Y2PdPt3Al4 (space group P-4m2, #115) was studied in r²SCAN, where its electrons per atom (filled shells, Al 3p) equals 2.2 and its band centre from the Fermi level (filled shells, Al 3p) equals -3.35 eV.